First-principles data

| compound | space group | system | lab value | theory | remark | result |
|---|---|---|---|---|---|---|
| GeBiSbTe4 | R3m | 2D sheet, 1 layer | bulk GeBiSbTe4 (trigonal, R-3m): band gap = 0.2 eV | rev-vdW-DF2 | - | calculated band gap 0.39 eV |
| (001)-oriented α-lead fluoride surface | Pnma | 11.5 Å film | - | LDA | doubtful: it includes the strain energy of another functional's geometry | E_surf 0.48 J/m² |
| Hf2S3Se | P3m1 | neutral S antisite on the Se site, 24-atom cell | - | PBE | - | calculated largest spacing between adjacent energy levels near the Fermi level 0.701 eV; calculated energy of the lowest unoccupied state relative to the highest occupied state 0.701 eV |
| (100)-oriented InB2Sb3 surface | Imm2 | 3.9 Å film | - | PBE | - | calculated direct gap Eg,dir 1.081 eV |
| zirconium titanium niobium nitride ZrTiNbN3 | P3m1 | (11-20) slab, 7.7 Å film | - | PBEsol | - | average DOS within approximately ±0.2 eV of the Fermi level 0.503 states/eV per atom |
| lithium aluminum gallium oxide Li3Al2GaO6 | C2/m | (010) slab, 12.8 Å film | - | HSE06@PBE | - | calculated direct gap Eg,dir 5.173 eV |
| BaTe3 (barium tritelluride) | P-421m | (100) slab, 4.0 Å film | - | PET-MAD-S 1.6 (machine-learned potential) | - | E_surf 0.35 J/m² |
| aluminum indium gallium antimonide AlInGa2Sb4 | P-42m | - | - | PBEsol | - | bulk modulus 49 GPa |
| wurtzite gallium nitride | P63mc | - | a = 3.189, c = 5.186 Å (wurtzite, single crystal, 5e+19 carriers per cm³, 298 K, high-pressure grown platelets), density = 6.1 g/cm³ (wurtzite, 300 K) | PBEsol | - | a-axis length 3.183 Å; c-axis lattice parameter 5.185 Å; mass per unit volume 6.113 g/cc; average nearest-neighbour interatomic distance 1.946 Å; mean Ga–neighbor distance (4 nearest neighbors) 1.948 Å |
| magnesium zinc oxide MgZnO2 | Cm | neutral vacancy on the Zn sublattice (site 1 of 4), 32-atom cell | - | r²SCAN | - | net spin magnetization integrated over the cell 2 Bohr magnetons; largest on-site spin moment 0.495 Bohr magnetons |
| hexagonal close-packed yttrium | - | - | a = 3.64, c = 5.76 Å (A3), density = 4469 kg/m³ (293 K) | PBEsol | - | a-axis length 3.595 Å; c-axis lattice parameter 5.578 Å; mass per unit volume 4.729 g/cc; average nearest-neighbour interatomic distance 3.476 Å; mean Y–neighbor distance (12 nearest neighbors) 3.536 Å |
| Ga6Se3Te2S | - | 2D sheet | - | PW91 | doubtful | electron affinity 3.58 eV |